amorphous Ga-Zn oxide (Ga:Zn = 5:1), Ga atom (bonded to 4 O; 3.95 Å from the defect) at interstitial H (charge +1; as a hydroxyl; nearest metals Ga at 2.4 Å, Ga at 2.4 Å, Ga at 2.5 Å, Ga at 2.9 Å and Zn at 3.1 Å)
functional: r²SCAN
remark: not checked against measurements; a learned potential made the glass; without the cell's charged background, about 0.2 eV higher per unit of positive charge; with the core hole its sign may differ
initial-state contribution to the Ga 1s binding energy shift from the average over Ga atoms in the defect-free film: 0.54 eV
defect-induced initial-state shift in the Ga 1s binding energy of the same atom: 0.18 eV

amorphous In-Ga-Zn oxide (In:Ga:Zn = 1:4:1), Ga atom (bonded to 4 O; to 5 O without the defect; 3.66 Å from the defect) at an O vacancy (charge 0; the missing O was bonded to 3 Ga; nearest metals Ga at 1.4 Å, Ga at 1.7 Å, Ga at 2.0 Å, Ga at 3.3 Å and Ga at 3.7 Å)
functional: r²SCAN
remark: not checked against measurements; a learned potential made the glass; includes a lasting rearrangement of the glass; with the core hole its sign may differ
initial-state contribution to the Ga 1s binding energy shift from the average over Ga atoms in the defect-free film: 0.40 eV
defect-induced initial-state shift in the Ga 1s binding energy of the same atom: 0.42 eV

amorphous indium gallium oxide with an atomic In:Ga ratio of 1:2, Ga atom (bonded to 4 O; 3.71 Å from the defect) at an O vacancy holding one H (charge -1; as H on metal; the missing O was bonded to 3 Ga; nearest metals Ga at 1.6 Å, Ga at 2.1 Å, Ga at 2.9 Å, In at 3.1 Å and In at 3.4 Å)
functional: r²SCAN
remark: not checked against measurements; a learned potential made the glass; metals trap two of the electrons, and in HSE06 such forms are almost never as stable as charge +1; includes a lasting rearrangement of the glass; without the cell's charged background, about 0.2 eV higher per unit of positive charge; with the core hole its sign may differ
initial-state contribution to the Ga 1s binding energy shift from the average over Ga atoms in the defect-free film: 0.23 eV
defect-induced initial-state shift in the Ga 1s binding energy of the same atom: -0.15 eV

amorphous indium gallium oxide with an atomic In:Ga ratio of 1:5, Ga atom (bonded to 4 O; 2.84 Å from the defect) at an O vacancy holding one H (charge -1; as H on metal; the missing O was bonded to 3 Ga; nearest metals Ga at 1.7 Å, Ga at 1.8 Å, Ga at 2.2 Å, In at 3.2 Å and Ga at 3.4 Å)
functional: r²SCAN
remark: not checked against measurements; a learned potential made the glass; metals trap two of the electrons, and in HSE06 such forms are almost never as stable as charge +1; without the cell's charged background, about 0.2 eV higher per unit of positive charge; with the core hole its sign may differ
initial-state contribution to the Ga 1s binding energy shift from the average over Ga atoms in the defect-free film: -0.16 eV
defect-induced initial-state shift in the Ga 1s binding energy of the same atom: -0.36 eV

amorphous mixed oxide of indium, gallium and zinc in the atomic proportions 1:1:2, Ga atom (bonded to 4 O; 3.27 Å from the defect) at an O vacancy holding two H (charge +2; as one H on metal and a hydroxyl; the missing O was bonded to 2 In and 2 Zn; nearest metals Zn at 1.9 Å, In at 2.2 Å, In at 2.5 Å, Zn at 2.6 Å and Ga at 3.3 Å)
functional: r²SCAN
remark: not checked against measurements; a learned potential made the glass; without the cell's charged background, about 0.2 eV higher per unit of positive charge; with the core hole its sign may differ
initial-state contribution to the Ga 1s binding energy shift from the average over Ga atoms in the defect-free film: 0.04 eV
defect-induced initial-state shift in the Ga 1s binding energy of the same atom: 0.11 eV

amorphous gallium zinc oxide with an atomic Ga:Zn ratio of 2:1, Ga atom (bonded to 5 O; to 4 O without the defect; 2.43 Å from the defect) at interstitial H (charge -1; as a hydroxyl; nearest metals Ga at 2.4 Å, Zn at 2.7 Å, Ga at 2.8 Å, Ga at 3.0 Å and Ga at 3.0 Å)
functional: r²SCAN
remark: not checked against measurements; a learned potential made the glass; metals trap two of the electrons; without the cell's charged background, about 0.2 eV higher per unit of positive charge; with the core hole its sign may differ
initial-state contribution to the Ga 1s binding energy shift from the average over Ga atoms in the defect-free film: -0.26 eV
defect-induced initial-state shift in the Ga 1s binding energy of the same atom: -0.42 eV

amorphous mixed oxide of indium, gallium and zinc in the atomic proportions 3:1:1, Ga atom (bonded to 4 O; to 5 O without the defect; 3.85 Å from the defect) at an O vacancy (charge +2; the missing O was bonded to 2 In and 2 Zn; nearest metals In at 2.0 Å, In at 2.2 Å, Zn at 2.6 Å, Zn at 2.9 Å and Zn at 3.1 Å)
functional: r²SCAN
remark: not checked against measurements; a learned potential made the glass; includes a lasting rearrangement of the glass; without the cell's charged background, about 0.2 eV higher per unit of positive charge; with the core hole its sign may differ
initial-state contribution to the Ga 1s binding energy shift from the average over Ga atoms in the defect-free film: 0.18 eV
defect-induced initial-state shift in the Ga 1s binding energy of the same atom: 0.15 eV

amorphous In-Ga oxide (In:Ga = 1:1), Ga atom (neighbours O at 1.79, 1.87, 1.87 and 2.00 Å; nearest metal In at 3.01 Å; 2.3 Å from the defect) at an O vacancy (charge +2; the missing O was bonded to 1 In and 3 Ga; nearest metals Ga at 2.2 Å, Ga at 2.3 Å, Ga at 2.3 Å, In at 2.7 Å and Ga at 3.0 Å)
functional: r²SCAN
remark: not checked against measurements; a learned potential made the glass; without the cell's charged background, about 0.2 eV higher per unit of positive charge; with the core hole its sign may differ
initial-state contribution to the Ga 1s binding energy shift from the average over Ga atoms in the defect-free film: 0.52 eV
defect-induced initial-state shift in the Ga 1s binding energy of the same atom: 0.63 eV

amorphous gallium zinc oxide with an atomic Ga:Zn ratio of 1:2, Ga atom (bonded to 4 O; 3.04 Å from the defect) at an O vacancy (charge 0; the missing O was bonded to 1 Ga and 2 Zn; nearest metals Ga at 1.5 Å, Zn at 1.5 Å, Zn at 1.9 Å, Ga at 3.0 Å and Zn at 3.3 Å)
functional: r²SCAN
remark: not checked against measurements; a learned potential made the glass; with the core hole its sign may differ
initial-state contribution to the Ga 1s binding energy shift from the average over Ga atoms in the defect-free film: -0.03 eV
defect-induced initial-state shift in the Ga 1s binding energy of the same atom: 0.16 eV

amorphous mixed oxide of indium, gallium and zinc in the atomic proportions 2:1:2, Ga atom (bonded to 4 O; 3.74 Å from the defect) at an O vacancy holding one H (charge +1; as H on metal; the missing O was bonded to 2 In and 1 Zn; nearest metals In at 2.1 Å, Zn at 2.5 Å, Zn at 2.6 Å, In at 2.7 Å and Zn at 3.2 Å)
functional: r²SCAN
remark: not checked against measurements; a learned potential made the glass; without the cell's charged background, about 0.2 eV higher per unit of positive charge; with the core hole its sign may differ
initial-state contribution to the Ga 1s binding energy shift from the average over Ga atoms in the defect-free film: -0.14 eV
defect-induced initial-state shift in the Ga 1s binding energy of the same atom: -0.02 eV

amorphous In-Ga-Zn oxide (In:Ga:Zn = 1:2:1), Ga atom (bonded to 5 O; 3.54 Å from the defect) at interstitial H (charge -1; as a hydroxyl; nearest metals Zn at 2.3 Å, Zn at 2.4 Å, Ga at 2.6 Å, Zn at 2.8 Å and Ga at 3.1 Å)
functional: r²SCAN
remark: not checked against measurements; a learned potential made the glass; metals trap two of the electrons, and in HSE06 such forms are almost never as stable as charge +1; without the cell's charged background, about 0.2 eV higher per unit of positive charge; with the core hole its sign may differ
initial-state contribution to the Ga 1s binding energy shift from the average over Ga atoms in the defect-free film: 0.14 eV
defect-induced initial-state shift in the Ga 1s binding energy of the same atom: -0.11 eV

amorphous In-Ga-Zn oxide (In:Ga:Zn = 10:1:1), Ga atom (bonded to 4 O; 3.73 Å from the defect) at interstitial H (charge -1; as H on metal; nearest metals In at 1.8 Å, Ga at 2.3 Å, In at 2.9 Å, In at 2.9 Å and In at 3.7 Å)
functional: r²SCAN
remark: not checked against measurements; a learned potential made the glass; usually not the lowest form at this charge; without the cell's charged background, about 0.2 eV higher per unit of positive charge; with the core hole its sign may differ
initial-state contribution to the Ga 1s binding energy shift from the average over Ga atoms in the defect-free film: -0.39 eV
defect-induced initial-state shift in the Ga 1s binding energy of the same atom: -0.07 eV